Task: estimate the DFT (r2SCAN) result for Bi2 Ca1 Ce1 O6 (P1̄, triclinic).
Answer: volume 16 Å³ per atom